Task: estimate the PET-MAD-S 1.6 (machine-learned potential) result for PbSn2HgSe4 [Cmmm].
Answer: formation enthalpy -0.41 eV per atom

Q: What does revTPSS give for CrPt4 [I4/m] (remark: not the ground state; doubtful: it includes the strain energy of another functional's geometry)?
A: The formation enthalpy is -0.12 eV per atom.

Task: estimate the vdW-DF-cx result for InAsO4 [P21/c, No. 14] (remark: doubtful: it includes the strain energy of another functional's geometry).
Answer: formation enthalpy -1.25 eV per atom
Measurements on InAsO4 (phase not stated) find a formation enthalpy of -233.8 kcal/mol (298 K).

Task: estimate the DFT (PBEsol) result for Ge4SnSe2Te3 [R3m, No. 160].
Answer: formation enthalpy -0.17 eV per atom

Q: What does MS2 give for Sn2InN [R3m, No. 160] (remark: doubtful: it includes the strain energy of another functional's geometry)?
A: The formation enthalpy is 0.22 eV per atom.

Q: What does rev-vdW-DF2 give for Hf2Sn3S2Se8 [P3m1]?
A: The formation enthalpy is -0.79 eV per atom.

Q: What does DFT (PBEsol) give for Mg2Ge2Sb3P [C2, No. 5]?
A: The formation enthalpy is -0.09 eV per atom.

Q: What does DFT (PBEsol) give for In4GaP4Sb [R3m, No. 160]?
A: The formation enthalpy is -0.15 eV per atom.